DFT results

Crystal, Symmetry, Method, Elastic constant C44 [GPa]
ordered HgS0.5Se0.5, "P3m1, No. 156", Stillinger-Weber (force field), 19.19